{"compound": "C16H12CoN8", "space_group": "P-1", "method": "r²SCAN+rVV10", "1s-projected electron count per H site in the occupied bands": 0.6, "H 1s-band center vs. VBM (occupied states) [eV]": -6.92}
{"compound": "Sr2La3Ti2O10", "space_group": "Pm", "method": "r²SCAN+U", "2p-projected electron count per O site in the occupied bands": 5.0, "O 2p-band center vs. VBM (occupied states) [eV]": -4.64}
{"compound": "BaSrCu", "space_group": "Pm", "method": "r²SCAN+rVV10", "5p-projected electron count per Ba site in the occupied bands": 6.0, "DOS-weighted average of E − E_F over occupied Ba 5p states [eV]": -14.46, "3d-projected electron count per Cu site in the occupied bands": 9.9, "DOS-weighted average of E − E_F over occupied Cu 3d states [eV]": -3.03}
{"compound": "CeSb", "space_group": "Fm-3m", "method": "r²SCAN+rVV10", "4f-projected electron count per Ce site in the occupied bands": 1.2, "DOS-weighted average of E − E_F over occupied Ce 4f states [eV]": -0.12}
{"compound": "YbGa2Se4", "space_group": "Cccm", "method": "r²SCAN+rVV10", "4f-projected electron count per Yb site in the occupied bands": 13.9}
{"compound": "Li3AgNp2Se6", "space_group": "C2/m", "method": "r2SCAN meta-GGA", "4d-projected electron count per Ag site in the occupied bands": 9.9, "Ag 4d-band center vs. VBM (occupied states) [eV]": -3.13, "6d-projected electron count per Np site in the occupied bands": 2.3, "5f-projected electron count per Np site in the occupied bands": 4.0, "Np 5f-band center vs. VBM (occupied states) [eV]": -1.04, "4p-projected electron count per Se site in the occupied bands": 4.7}
{"compound": "K3Ce3SnSe8", "space_group": "R-3m", "method": "r²SCAN+rVV10", "4f-projected electron count per Ce site in the occupied bands": 1.2, "DOS-weighted average of E − E_F over occupied Ce 4f states [eV]": -0.39}
{"compound": "LaCu2PuO2S2", "space_group": "P4mm", "method": "r2SCAN meta-GGA", "5d-projected electron count per La site in the occupied bands": 1.3, "La 5d-band center vs. VBM (occupied states) [eV]": -5.01, "4f-projected electron count per La site in the occupied bands": 0.2, "La 4f-band center vs. VBM (occupied states) [eV]": -3.89, "3d-projected electron count per Cu site in the occupied bands": 9.8, "Cu 3d-band center vs. VBM (occupied states) [eV]": -3.06}
{"compound": "CeZnSi", "space_group": "P-6m2", "method": "r2SCAN meta-GGA", "3p-projected electron count per Si site in the occupied bands": 3.4, "DOS-weighted average of E − E_F over occupied Si 3p states [eV]": -2.36}
{"compound": "Li6Ce4F19", "space_group": "I23", "method": "r²SCAN+U", "4f-projected electron count per Ce site in the occupied bands": 1.0, "DOS-weighted average of E − E_F over occupied Ce 4f states [eV]": -0.77}
{"compound": "SrZnPu2N4", "space_group": "Cmcm", "method": "r2SCAN meta-GGA", "3d-projected electron count per Zn site in the occupied bands": 9.9, "Zn 3d-band center vs. VBM (occupied states) [eV]": -7.29, "6d-projected electron count per Pu site in the occupied bands": 1.7, "Pu 6d-band center vs. VBM (occupied states) [eV]": -3.30, "5f-projected electron count per Pu site in the occupied bands": 5.0, "Pu 5f-band center vs. VBM (occupied states) [eV]": -1.36}
{"compound": "Rb2MgPaS4", "space_group": "P2/m", "method": "r²SCAN+rVV10", "4p-projected electron count per Rb site in the occupied bands": 6.0, "Rb 4p-band center vs. VBM (occupied states) [eV]": -12.35, "6d-projected electron count per Pa site in the occupied bands": 2.4, "5f-projected electron count per Pa site in the occupied bands": 1.8, "Pa 5f-band center vs. VBM (occupied states) [eV]": -1.36, "3p-projected electron count per S site in the occupied bands": 4.9}